With PBEsol, we obtain for ZnAlBO₄ (space group I4̄) (at 4 GPa) an atomic volume of 9.9 Å³/atom.

Calculations on BaAg₂Sn₃ (space group P6/mmm) with PBEsol (remark: doubtful) yield an electronic density of states near the Fermi level (within about 0.2 eV) of 0.413 states/eV per atom.

With PBEsol, we obtain for TiMo2B4 (space group Immm) a bulk modulus B of 306 GPa.

With HSE12s, we obtain for HfZn5 (space group Cmmm) an atomic volume of 16.2 Å³/atom.

Calculations on LuPdAs (space group Pnma) with PET-OMat-S (machine-learned potential) yield a Debye temperature derived from elastic moduli of 272.9 K.

Calculations on Zr2InAl (space group P4/mmm) (-0.5% biaxial strain in the (100) plane) with r²SCAN yield an electronic density of states near the Fermi level (within about 0.2 eV) of 0.629 states/eV per atom, a Fermi velocity averaged over the Fermi surface of 4.254 10⁵ m/s, a strain energy Es of 0.707 meV/atom and a direction-averaged in-plane stress σip (positive for tension) of -1.059 GPa.

With GW (G0W0 from HSE06), we obtain for In₂GaAlP₄ (space group Pm) a theoretical minimum direct band gap of 2.090 eV.

Calculations on CaCuTeF (space group P4/nmm) with PBEsol yield a minimum optical phonon frequency ω_min at the Γ point (imaginary modes negative) of 43.43 cm-1, an average ε∞ of 7.351 and a polarization-averaged long-wavelength refractive index of 2.711.

Calculations on VMn₂ (space group C2/m) with PBEsol yield a polycrystalline longitudinal sound velocity of 7.380 km s⁻¹, an aggregate shear-wave velocity VS of 3.965 km s⁻¹ and a Debye temperature derived from elastic moduli of 591.2 K.

With r2SCAN50, we obtain for Ge₂Si (space group Imm2) a theoretical E_gap of 2.88 eV.

Calculations on CaCuP (space group P6₃/mmc) with rSCAN (remark: doubtful: the average over energy may be far from the value at the Fermi level itself, and can even change the other way) yield an electronic density of states near the Fermi level (within about 0.2 eV) of 0.091 states/eV per atom.

Calculations on chalcopyrite CdSnAs₂ (space group I4̄2d) (+1% uniaxial strain along [110]) with LDA yield an atomic volume of 27.3 Å³/atom.

Calculations on ordered In₀.₅Ga₀.₅P (space group P4̄m2) (4 + 4 superlattice) with r²SCAN yield an atomic volume of 22.9 Å³/atom.

Calculations on Cd₅ZnSeS₃Te₂ (space group Cm) with PET-OMAD-S (machine-learned potential) (remark: without LO-TO splitting) yield a highest optical phonon frequency at Γ of 290 cm-1.

Calculations on Mg2HfTiN4 (space group P2/m) with PBEsol yield an aggregate shear-wave velocity VS of 4.778 km s⁻¹ and a Debye temperature derived from elastic moduli of 718.7 K.

Calculations on Cd₂Si₂PSbAs₂ (space group C2) (+2% uniaxial strain along [010]) with r2SCAN0 yield a theoretical minimum direct band gap of 2.051 eV, a strain energy Es of 2.206 meV/atom and a longitudinal stress in uniaxial tension (+) or compression (−) of 1.477 GPa.

Calculations on BaCaScTaO₆ (space group F4̄3m) with LDA yield an E_form of -3.54 eV per atom.

Calculations on Pb₄S₂SeTe (space group I4̄m2) with MS-B86bl yield an atomic volume of 29.7 Å³/atom.

Calculations on SrAu₂In₅ (space group C2/m) with PBEsol yield an atomic volume of 24.3 Å³/atom.

Calculations on Cu₂HgSnS₂Te₂ (space group C2) with r²SCAN yield an electronic density of states near the Fermi level (within about 0.4 eV) of 0.114 states/eV per atom and a highest Γ-point phonon frequency of the simulation cell of 306.4 cm-1.

Calculations on InGa₅P₃As₃ (space group P3m1) with rVV10 (remark: doubtful: it includes the strain energy of another functional's geometry) yield an E_form of -0.27 eV per atom.

Calculations on BaYAgS₂Se (space group Cmcm) with HSE06 yield an E_form of -1.80 eV per atom.

With r2SCAN+D3(BJ), we obtain for Be2TeS (space group P2/m) an atomic volume of 19.4 Å³/atom.

With PBEsol, we obtain for chalcopyrite ZnSnN₂ (-1% biaxial strain in the (001) plane) a minimum optical phonon frequency ω_min at the Γ point (imaginary modes negative) of 134.5 cm-1.

Calculations on Cd₂HgIn₃Sb₃S₃ (space group Cm) with HSE06 (remark: doubtful: the gap is so narrow that the bands may be inverted) yield a directional harmonic mean hole mass ⟨1/mh*⟩⁻¹ of 0.106 m0.

Calculations on Y₃ZrO (space group Pm3̄m) with PET-OMAD-S (machine-learned potential) yield an atomic volume of 21.9 Å³/atom.

With WC+SOC, we obtain for IrPdO2 (space group R-3m) an electronic density of states near the Fermi level (within about 0.2 eV) of 0.328 states/eV per atom and a Fermi velocity averaged over the Fermi surface of 2.831 10⁵ m/s.

With PBEsol, we obtain for NaO2Cl (space group C2/c) (remark: without LO-TO splitting) a highest optical phonon frequency at Γ of 836 cm-1.

Calculations on AuSbO₄ (space group C2/c) with r2SCAN+rVV10 (remark: doubtful) yield an electron effective mass m* of 2.77 m0.

With PET-MAD-S 1.6 (machine-learned potential), we obtain for Al₄NPAs₂ (space group P4̄2m) a minimum optical phonon frequency ω_min at the Γ point (imaginary modes negative) of 121.8 cm-1.

When TiO2 (P42/mnm) is measured, the highest zone-centre phonon is 826 cm⁻¹ (rutile, single crystal, B2g mode). Calculations on rutile TiO2 (space group P42/mnm) with MACE-MPA-0 (machine-learned potential) (remark: without LO-TO splitting) yield a highest optical phonon frequency at Γ of 761 cm-1.

Calculations on HfAgPtZn (space group I4̄m2) with HSE06 yield an elastic constant C13 of 144.1 GPa, an elastic constant C33 of 168.8 GPa, an elastic constant C44 of 47.08 GPa and a Poisson's ratio (Hill) of 0.415.